Q: What does Stillinger-Weber (force field) give for HgZnS2 (P3m1)?
A: The shear modulus (Hill average) is 27.97 GPa, the Young's modulus (Hill average) is 75.65 GPa, the elastic constant C11 is 129.4 GPa, the elastic constant C12 is 66.76 GPa, the elastic constant C13 is 62.34 GPa and the elastic constant C33 is 127.4 GPa.

Task: estimate the r2SCAN result for MnCo₂Ga (No. 225) (in the unit cell of MnCo₂Sb) (remark: doubtful).
Answer: shear modulus (Hill average) 51.36 GPa, Young's modulus (Hill average) 115.3 GPa, elastic constant C11 81.48 GPa, elastic constant C12 35.70 GPa, elastic constant C44 87.44 GPa and Poisson's ratio (Hill average) 0.123